Computed values

r2SCAN+rVV10 run on hydroxylated wurtzite ZnO(10-10), with 3.0 terminal OH, 3.0 bridging OH and 3.0 H2O per nm², etch step *Zn + *OH + HF(g) + HF(g) → *Zn-F + HF(g) + H2O(g) (HF turning OH into H2O, with a second HF as the proton's relay), 1.34 nm² surface cell (remark: the saddle covers only a later part of the step; so low a frequency is only rough) finished: TS imaginary frequency (lower bound) = 88 cm-1
HSE06 run on Nb on Hf's site near the interface of monoclinic HfO2(001) on amorphous SiO2, 1.0 Å into the monoclinic HfO2 from interface 2, at a site bonded to 7 O, Fermi level at the VBM of monoclinic HfO2, against bcc Nb and hcp Hf (remark: one site in one model; a hybrid's energy for a metal is a doubtful reference; not checked against measurements) finished: formation energy (q = +1) = -0.78 eV, formation energy (q = 0) = 3.36 eV, formation energy (q = -1) = 8.48 eV
PBEsol on rescaled r2SCAN geometries run on Ag (Fm-3m), freestanding 0.71-nm-thick (111)-oriented thin film, slab of 3 atomic layers, ordered O adlayer (6.9 atoms/nm²) on the top surface, 300 K, transport along [1-21] (remark: not checked against measurements) finished: conductance per unit width in the ballistic limit = 5.67 G₀/nm, Sharvin conductance per unit cross section G_Sh/A = 0.626 ×10¹⁵ S/m², ballistic conductance per unit area normalised by its bulk value = 0.707, fraction of bulk conductivity at the same constant scattering time = 0.366, relative contribution of the majority spin channel to the total ballistic conductance = 55 %, ballistic conductance normalized to the clean-film value in the same crystallographic direction = 0.674
a collision-limit estimate on ωB97M-V//PBE0-D3(BJ) run on gas-phase reaction NbF5(PH3) → NbF5 + PH3 (remark: not checked against measurements; at the collision or kT/h limit) finished: log10 of the upper limit to the high-pressure-limit rate constant (s⁻¹) at 400 °C = 13.1
r2SCAN+rVV10 run on Ru(0001) (clean), gain peak (mostly the C-C stretch of CH bonded to two C and Ru) in the infrared difference spectrum (after less before, reacting groups only, field normal to the surface, 20 cm-1 line width) of the step aniline → NHPh* + H* (aniline dissociates at a bond to H), cell area 1.0 nm² (remark: such values missed their lab check in r2SCAN+rVV10; the product may have lower forms) finished: ω_harm = 1464 cm-1
r2SCAN run on amorphous InGaO_x (In/Ga = 2/1), O atom (bonded to 3 In and 1 Ga at 1.90 to 2.56 Å), pristine structure from quench run 3 (remark: such values missed their lab check; a learned potential made the glass) finished: ¹⁷O quadrupolar coupling constant C_Q = 3.09 MHz, EFG asymmetry parameter η = 0.52
LC-ωPBE run on three-coordinated Si defect (2 × Si, 1 × O neighbors) near the interface of Si(001) with Al2O3, 0.6 Å into the Si from interface 2, the lower (001) face of Si against Al2O3, total charge 0, reaction: Si• + HCl → Si-Cl + H (remark: one path at one site in one model; an end point may not be fully relaxed; not checked against measurements) finished: reaction energy from isolated reactants to isolated products = 0.28 eV
PBEsol run on Co(0001) (clean), band of the C-C stretch of CH bonded to two C (mixed with the bend of CH bonded to two C and Co; the 4th highest in wavenumber of 4 such; one mode per cell) at the reacting site after the step aniline → NHPh* + H* (aniline dissociates at a bond to H), cell area 0.8 nm² (remark: the product may have lower forms) finished: average length of the bonds undergoing the stretching vibration = 1.443 Å
rev-vdW-DF2 run on unmodified copper (100), ordered monolayer of the thiol C7H8S (R-SH → RS* + ½ H2, R = benzyl), areal density 4.51 nm⁻², 2-molecule supercell (remark: not checked against measurements) finished: substrate work function before coating = 4.81 eV
r2SCAN run on CuAu-type InGaAs2, V_{Ga}–Si_{In}, In and Ga in alternate (001) planes (the real alloy is mostly random), charge -2, C1 symmetry, local vibrational mode: the 3rd highest of 3 finished: harmonic vibrational wavenumber = 334 cm-1, ω_harm (64-site cell, 1 k-point) = 335 cm-1, harmonic LVM frequency ω with ³⁰Si instead of ²⁸Si as the defect Si atom = 325 cm-1
HSE06 on r2SCAN geometries run on amorphous In-Ga-Zn oxide (In:Ga:Zn = 1:3:6), Zn atom (bonded to 4 O at 1.92 to 1.99 Å), defect-free, quenched sample 5 (remark: such values missed their lab check; a learned potential made the glass) finished: ⁶⁷Zn C_Q = -19.3 MHz
HSE06 run on 4H-SiC, O_{i}–Mg_{Si}, 4H polytype, charge -1, spin 1/2, on the quasi-cubic site of Si, about Cs symmetry, nucleus: Si with 4 C at 1.85 to 1.89 Å, 4.46 Å from the atom with the most spin, mean of 2 alike (remark: the isotropic part lacks core polarization) finished: isotropic part of the ²⁹Si hyperfine tensor = -11.0 MHz, axial spin-dipolar term b of the ²⁹Si A-tensor (A∥ = a_iso + 2b) = -1.47 MHz